First-principles data

Pt6AuSb (Fm-3m) by r2SCAN+rVV10 → formation enthalpy -0.09 eV per atom
550 °C-grown Ge with 10^20.35/cm³ Ga doping by HSE (25% exact exchange in Si, 33% in Ge) defect energies in mass action (remark: in holes, at the solubility limit) → doping limit in cm⁻³ (log10) 20.40
Ir2P2Pr (P4/nmm, No. 129) by r2SCAN → formation enthalpy -1.11 eV per atom
CeCo2Si2 (I4/mmm) by r2SCAN → calculated electronic band gap 0.00 eV; vs lab value: band gap 0 eV (a metal, no gap)